Calculated properties

GeW$_2$Si$_3$O$_{14}$ (No. 3) / DFT (r2SCAN) / calculated bandgap energy 3.72 eV